r²SCAN gives a self-trapped electron in NaBa4Sb3O12 (Im-3m) (remark: no self-trapped carrier was found) a polaron self-trapping energy of 0.00 eV.
r²SCAN predicts that a L21 YPd2In(111) slab (outermost layer a half layer of In, subsurface Pd) has a direction-averaged surface stress (tensile positive) of 0.6 N/m.
r²SCAN gives a La3Si6N11(100) slab (P4bm) (outermost layer N, subsurface Si, from the bulk band edges) an electron affinity (EA) of 1.39 eV.
r2SCAN+rVV10 gives a Ba2InSbSe5(010) slab (Cmc21) (outermost layer Se, subsurface Se) a direction-averaged surface stress (tensile positive) of 0.4 N/m.
r²SCAN predicts that the (100) surface of YRh4ZnIn2 (P4/mmm) (ending in Rh2ZnIn over YRh2In) has a workfunction of 4.49 eV.
r²SCAN gives the (Mn_Zr + Zr_Mn) defect complex in ZrMnP (Pnma) (charge: 0) an antisite pair formation energy (nearby sites) of 2.82 eV.
r²SCAN predicts that a hexagonal tantalum disilicide(10-10) slab (outermost layer a half layer of Ta, subsurface 2 Si) has a direction-averaged surface stress (tensile positive) of 1.0 N/m.
r2SCAN+rVV10 with HSE06 band edges gives an interstitial H atom in anti-Ruddlesden-Popper Ca4Sb2O a (+/−) thermodynamic transition level above the valence band edge of 0.54 eV and a (+/−) thermodynamic transition level below the conduction band edge of 1.00 eV.
r2SCAN+rVV10 gives the (011) surface of CaAg2F6 (P-1) (ending in F over 2 F, from the bulk band edges) an IP of 7.78 eV.
r²SCAN predicts that the (01-15) surface of delafossite CuRhO2 (R-3m) (ending in half a plane of Cu over RhO2) has a surface energy of 1.55 J/m^2.
r2SCAN with HSE06 band edges gives Te incorporated on the As sublattice in Ti2Ir2BiAs (Pm) (at (0.62, 0.5, 0.39) on the 1b Wyckoff position) (remark: further charges may be stable) a (+/0) thermodynamic transition level above the valence band edge of 1.18 eV and a (+/0) thermodynamic transition level below the conduction band edge of 0.07 eV.
r2SCAN with HSE06 band edges predicts that F incorporated on the Te sublattice in Ag2Al2TeS3 (C2) (at the chemical potential limit most favorable to the defect) has a defect formation energy at the valence band maximum (q = +1) of 0.21 eV, a defect formation energy at the valence band maximum (q = -1) of 4.01 eV, a defect formation energy at the valence band maximum (q = -2) of 7.03 eV and a defect formation energy at the valence band maximum (q = -3) of 9.94 eV.
HSE06 gives Li incorporated on the Zn sublattice in Zn2MoO4(TeO3) (P21) (Wyckoff position 2a (0.02, 0, 0.26)) a (+/−) thermodynamic transition level above the valence band edge of 1.34 eV and a (+/−) thermodynamic transition level below the conduction band edge of 3.46 eV.
r²SCAN gives a Sr2MgAu4Al3(112) slab (P-4m2) (outermost layer Al, subsurface Au) a surface energy of 0.83 J/m^2.
HSE06 gives F incorporated on the Se sublattice in stannite Ag2CdGeSe4 (I-42m) a (+/0) thermodynamic transition level above the valence band edge of 0.86 eV and a (+/0) thermodynamic transition level below the conduction band edge of 0.01 eV.
DD-RSH-CAM gives Na incorporated on the Sr sublattice in strontium hydroxide (Sr(OH)2) (Pnma) (remark: further charges may be stable) a (0/−) thermodynamic transition level above the valence band edge of 2.93 eV and a (0/−) thermodynamic transition level below the conduction band edge of 5.63 eV.